Computed values

Calculations on MoO2Br2* → MoO2Br* + Br* on Mo(110) precovered with 23.2 B/nm² (surface cell area 1.12 nm²) with harmonic transition-state theory on r2SCAN+rVV10//rev-vdW-DF2 (remark: the same calculation in rev-vdW-DF2 missed its lab check on clean surfaces' barriers; may be too fast, as any rise to the separated fragments isn't counted) yield a log10 of the forward rate coefficient in s⁻¹ at 200 °C of 9.4, a log10 of the forward rate coefficient in s⁻¹ at 300 °C of 9.9, a log10 of the forward rate coefficient in s⁻¹ at 400 °C of 10.3 and a base-10 logarithm of the reactive sticking coefficient at 300 °C of -2.2.
Calculations on the reaction HCOOH* → HCOO* + H* on Ru(0001) precovered with 1.3 PhEt per nm² (1.59 nm² cell, PhEt: ethylbenzene) with harmonic transition-state theory on optB88-vdW//rev-vdW-DF2 (remark: the same calculation in rev-vdW-DF2 missed its lab check on clean surfaces' barriers) yield a log10 of the forward rate coefficient in s⁻¹ at 200 °C of 12.2, a log10 of the forward rate coefficient in s⁻¹ at 300 °C of 12.3, a log10 of the forward rate coefficient in s⁻¹ at 400 °C of 12.4 and a lg(k_rev/s⁻¹) at 300 °C, site-normalised, unit coverages of 1.5.
With harmonic transition-state theory on RPBE//rev-vdW-DF2, we obtain for the surface reaction cyclo[CCHCHCHCHCH](a) → CHCHCHCHCHC(a) on the Ni(111) facet a log10 of the forward rate coefficient in s⁻¹ at 200 °C of 5.8, a log10 of the forward rate coefficient in s⁻¹ at 300 °C of 7.0, a log10 of the forward rate coefficient in s⁻¹ at 400 °C of 7.9 and a log₁₀ of the backward rate constant kb (s⁻¹) at 300 °C of 8.8.
Calculations on the reaction IrCp(CO)2* + O* → Ir(cyclo[CCHCHCHCH])(CO)2* + OH* on Ir(211) with harmonic transition-state theory on r2SCAN+rVV10//rev-vdW-DF2 (remark: the same calculation in rev-vdW-DF2 missed its lab check on barriers; a pose with a barely broken bond is lower) yield a log10 of the site-normalized forward rate constant in s⁻¹ at unit coverages, 200 °C of -9.0, a log10 of the site-normalized forward rate constant in s⁻¹ at unit coverages, 300 °C of -5.2 and a log10 of the site-normalized forward rate constant in s⁻¹ at unit coverages, 400 °C of -2.4.
With harmonic transition-state theory on r2SCAN+rVV10//rev-vdW-DF2, we obtain for the reaction of adsorbed cyclo[CCCH2CH2CHCHCHCH2] with adsorbed O to adsorbed cyclo[CCCH2CH2CCHCHCH2] and OH on Rh(211) (remark: the same calculation in rev-vdW-DF2 missed its lab check on barriers; the slab's lower magnetic state isn't used) a log10 of the site-normalized forward rate constant in s⁻¹ at unit coverages, 200 °C of -4.3, a log10 of the site-normalized forward rate constant in s⁻¹ at unit coverages, 300 °C of -1.3, a log10 of the site-normalized forward rate constant in s⁻¹ at unit coverages, 400 °C of 0.7 and a lg(k_rev/s⁻¹) at 300 °C, site-normalised, unit coverages of -1.1.
Calculations on CH3Cl_ad → CH3_ad + Cl_ad on Al-terminated γ-TiAl (110) with harmonic transition-state theory on optB88-vdW//rev-vdW-DF2 (remark: the same calculation in rev-vdW-DF2 missed its lab check on barriers; the program warned about an electronic state) yield a log10 of the forward rate coefficient in s⁻¹ at 200 °C of 5.0, a log10 of the forward rate coefficient in s⁻¹ at 300 °C of 6.3, a log10 of the forward rate coefficient in s⁻¹ at 400 °C of 7.2, a lg(k_rev/s⁻¹) at 300 °C, site-normalised, unit coverages of -5.7 and a base-10 logarithm of the reactive sticking coefficient at 300 °C of -5.2.
With harmonic transition-state theory on optB88-vdW//rev-vdW-DF2, we obtain for the reaction MoO(NH2)Cl3* → MoOCl3* + NH2* on Mo/N-terminated β-Mo2N(001) (remark: the same calculation in rev-vdW-DF2 missed its lab check on barriers) a log10 of the forward rate coefficient in s⁻¹ at 200 °C of 4.4, a log10 of the forward rate coefficient in s⁻¹ at 300 °C of 5.9, a log10 of the forward rate coefficient in s⁻¹ at 400 °C of 7.0 and a lg(k_rev/s⁻¹) at 300 °C, site-normalised, unit coverages of 4.0.
With harmonic transition-state theory on rev-vdW-DF2, we obtain for the reaction CpH* → (Cp)* + H* on Si-terminated hexagonal MoSi2(10-11) (remark: this method missed its lab check on barriers) a log10 of the forward rate coefficient in s⁻¹ at 200 °C of 5.1, a log10 of the forward rate coefficient in s⁻¹ at 300 °C of 6.5, a log10 of the forward rate coefficient in s⁻¹ at 400 °C of 7.5, a lg(k_rev/s⁻¹) at 300 °C, site-normalised, unit coverages of 7.0 and a base-10 logarithm of the reactive sticking coefficient at 300 °C of -0.5.
Calculations on the dissociation of adsorbed CH3O into adsorbed HCHO and H on the N/Ti-terminated TiN(100) surface with harmonic transition-state theory on rev-vdW-DF2 (remark: this method missed its lab check on barriers) yield a log10 of the forward rate coefficient in s⁻¹ at 200 °C of -5.4, a log10 of the forward rate coefficient in s⁻¹ at 300 °C of -2.5, a log10 of the forward rate coefficient in s⁻¹ at 400 °C of -0.5 and a lg(k_rev/s⁻¹) at 300 °C, site-normalised, unit coverages of 8.9.
Calculations on the elementary reaction *Al(Me-amd)(CH3)2 → *Al(Me-amd)(CH3) + *CH3 on Al3Sc(111) (Al/Sc termination) (Me-amd: N,N'-dimethylacetamidinate) with harmonic transition-state theory on rev-vdW-DF2 (remark: this method missed its lab check on barriers) yield a log10 of the forward rate coefficient in s⁻¹ at 200 °C of 8.2, a log10 of the forward rate coefficient in s⁻¹ at 300 °C of 9.2, a log10 of the forward rate coefficient in s⁻¹ at 400 °C of 9.9, a lg(k_rev/s⁻¹) at 300 °C, site-normalised, unit coverages of 5.6 and a base-10 logarithm of the reactive sticking coefficient at 300 °C of -0.8.
Calculations on SiBr2Cl2(ads) → SiBrCl2(ads) + Br(ads) on Si-terminated C54-phase TiSi2(111) with harmonic transition-state theory on r2SCAN+rVV10//rev-vdW-DF2 (remark: the same calculation in rev-vdW-DF2 missed its lab check on barriers) yield a log10 of the forward rate coefficient in s⁻¹ at 200 °C of 7.1, a log10 of the forward rate coefficient in s⁻¹ at 300 °C of 8.1, a log10 of the forward rate coefficient in s⁻¹ at 400 °C of 8.8, a lg(k_rev/s⁻¹) at 300 °C, site-normalised, unit coverages of 0.2 and a base-10 logarithm of the reactive sticking coefficient at 300 °C of -5.4.
With harmonic transition-state theory on RPBE//rev-vdW-DF2, we obtain for the reaction EtCpH* → (EtCp)* + H* on Co/Si-terminated CoSi2(110) (EtCpH: 1-ethylcyclopentadiene) (remark: the reactant is unbound in this method, so this means little) a log10 of the forward rate coefficient in s⁻¹ at 200 °C of 5.8, a log10 of the forward rate coefficient in s⁻¹ at 300 °C of 7.1 and a log10 of the forward rate coefficient in s⁻¹ at 400 °C of 8.1.